HSE06 run on wurtzite AlN (space group P63mc, No. 186), substitutional Ge impurity at the Al site paired with a substitutional Zr impurity at the Al site, charge +1, spin 1/2, about Cs symmetry, nucleus: Al with 4 N at 1.87 to 1.92 Å, 2.94 Å from the atom with the most spin, mean of 2 alike (remark: this charge is never the stable one) finished: quadrupole coupling eQVzz/h of ²⁷Al = -4.52 MHz, field-gradient asymmetry η = 0.70, net spin on the atom (in its Voronoi cell) = 0.013 electrons, net s spin on the atom (in its PAW sphere) = 0.001 electrons, net p spin on the atom (in its PAW sphere) = 0.001 electrons, net d spin on the atom (in its PAW sphere) = 0.002 electrons
DD-PBE0 on HSE06 geometries run on alpha-Al2O3 (space group R-3c), Zn on Al's site next to Zr on Al's site, charge -1, spin 1/2, about C1 symmetry, nucleus: Al with 6 O at 1.85 to 2.01 Å, 3.52 Å from the atom with the most spin finished: quadrupole coupling eQVzz/h of ²⁷Al = -5.81 MHz, net spin on the atom (in its Voronoi cell) = 0.004 electrons